First-principles data

crystal, space group, system, theory, remark, result
"indium zinc oxide (amorphous, 1 In per 3 Zn)", -, "O atom (bonded to 1 In and 3 Zn; 3.04 Å from the defect) at an O vacancy (charge +2; the missing O was bonded to 2 In and 2 Zn; nearest metals Zn at 2.3 Å, Zn at 2.4 Å, In at 2.5 Å, In at 2.6 Å and Zn at 2.9 Å)", r2SCAN, "not checked against measurements; a learned potential made the glass; without the cell's charged background, about 0.2 eV higher per unit of positive charge; with the core hole its sign may differ", "ΔEB(O 1s, initial state) with respect to the pristine-film O average 0.74 eV; O 1s binding energy shift without final-state effects, relative to the same atom in the absence of the defect 0.32 eV"
hafnia (HfO2), -, "Hf recoil, monoclinic P2_1/c baddeleyite structure with a < b < c and β = 99°, CN = 7 (O), 192-atom cell, 0 K, knock-on direction [0.39 -0.19 -1], 57° off aiming at a bonded neighbour, line of flight 1.2 Å from the O atom 3.5 Å in front, one MD trajectory after a 42.8 eV recoil", r²SCAN molecular dynamics, "may be off, as a trajectory didn't conserve energy well", kinetic energy of the primary knock-on atom at 9.58 fs 39.27 eV; kinetic energy of the primary knock-on atom at 12.94 fs 37.67 eV; kinetic energy of the primary knock-on atom at 18.12 fs 36.17 eV; kinetic energy of the primary knock-on atom at 27.06 fs 34.26 eV; kinetic energy of the primary knock-on atom at 41.68 fs 16.87 eV; kinetic energy of the primary knock-on atom at 60.88 fs 7.32 eV
zinc-blende GaP, F-43m, "Te on P's site next to interstitial H, in its lowest form at each charge", r2SCAN, not checked against measurements, "one third of the trace of the isotropic elastic dipole tensor, Tr(P)/3, in the 0 charge state (positive if the defect expands the lattice) 10.0 eV"
"gallium zinc oxide (amorphous, 2 Ga per 1 Zn)", -, "Zn atom (bonded to 5 O; to 6 O without the defect; 3.01 Å from the defect) at an O vacancy holding two H (charge 0; as two H on metals; the missing O was bonded to 2 Ga and 2 Zn; nearest metals Ga at 2.2 Å, Ga at 2.4 Å, Zn at 2.5 Å, Zn at 2.6 Å and Ga at 3.6 Å)", r2SCAN, such values missed their lab check; a learned potential made the glass, ⁶⁷Zn NMR quadrupolar coupling parameter C_Q 21.0 MHz; EFG asymmetry parameter η 0.56
amorphous In-Ga-Zn oxide (In:Ga:Zn = 3:1:1), -, "O atom (bonded to 3 In and 1 Zn; 3.03 Å from the defect) at an O vacancy holding two H (charge 0; as two H on metals; the missing O was bonded to 3 In and 1 Zn; nearest metals In at 2.1 Å, In at 2.1 Å, Zn at 2.3 Å, In at 2.5 Å and Zn at 2.9 Å)", r2SCAN, not checked against measurements; a learned potential made the glass; with the core hole its sign may differ, "ΔEB(O 1s, initial state) with respect to the pristine-film O average -0.09 eV; O 1s binding energy shift without final-state effects, relative to the same atom in the absence of the defect 0.05 eV"
regular Si-O bond near the a-Al2O3/a-SiO2 interface, -, "0.4 Å into the amorphous Al2O3 from interface 1, total charge 0, reaction: Si-O + HF → Si-F + H-O", r²SCAN + transition-state theory with a kT/h prefactor, one path at one site in one model; an end point may not be fully relaxed; not checked against measurements, "log10 of the forward rate constant (s⁻¹) from the ZPE-corrected barrier at 125 °C -12.0; log10 of the forward rate constant (s⁻¹) from the ZPE-corrected barrier at 400 °C -1.6; log10 k_−1 (k_−1 in s⁻¹, reverse step, ZPE-corrected) at 125 °C 2.8; log10 k_−1 (k_−1 in s⁻¹, reverse step, ZPE-corrected) at 400 °C 7.2"
the aqueous equilibrium [Ge(H2O)4]²⁺ + C2O4²⁻ ⇌ [Ge(C2O4)(H2O)] + 3 H2O, -, "ligand, in any protonation state: oxalate", PBE0-D3(BJ)/SMD//B3LYP-D4 with no outer waters, the same calculation in ωB97M-V/SMD missed its lab check; the method's mean absolute error on like measurements is 10.0 log units, log K for binding at 25 °C 28.0
clean TiN(100) surface, -, "ordered monolayer of the alcohol C12H26O (R-OH → RO* + ½ H2, R = dodecyl), coverage 3.74 molecules nm⁻², 1 per surface cell", optB88-vdW on rev-vdW-DF2 geometries, not checked against measurements, monolayer formation energy per molecule from the uncoated substrate and the vapor (negative values favorable) -2.77 eV